When CuAlNBr (space group No. 24) is calculated with PBEsol (remark: doubtful: the gap is so narrow that the bands may be inverted), the m_e* is 0.27 m_0.